{"compound": "reaction 22/5 Al3Sc(s) + ScCp2Cl(g) → 33/10 Al4C3(s) + 0.03333 Sc2C3(s) + 1/3 ScCl3(s) + 5 ScH2(s)", "method": "r2SCAN+rVV10//rev-vdW-DF2", "remark": "this method missed its lab check, putting depositions too far uphill", "ΔE_rxn (electronic) [eV]": -7.92, "Gibbs free energy change at 200 °C for gaseous reactants and products each at 1 bar [eV]": -7.25, "Gibbs free energy change at 300 °C for gaseous reactants and products each at 1 bar [eV]": -6.87, "Gibbs free energy change at 400 °C for gaseous reactants and products each at 1 bar [eV]": -6.50}
{"compound": "reaction Ru(C6H6)(tmm)(g) + 2 CH3OH(g) → Ru(s) + 5 C2H4(g) + 2 CO(g)", "system": "tmm: trimethylenemethane", "method": "r2SCAN+rVV10//rev-vdW-DF2", "remark": "this method missed its lab check, putting depositions too far uphill", "ΔE_rxn (electronic) [eV]": 3.04, "Gibbs free energy change at 200 °C for gaseous reactants and products each at 1 bar [eV]": -0.54, "Gibbs free energy change at 300 °C for gaseous reactants and products each at 1 bar [eV]": -1.20, "Gibbs free energy change at 400 °C for gaseous reactants and products each at 1 bar [eV]": -1.85}